{"formula": "c-BN", "case": "C_N–S_N, charge 0, Cs symmetry", "xc": "RPBE at r2SCAN's lattice", "average distance between the defect C atom and 4 neighboring B atoms [Å]": 1.552}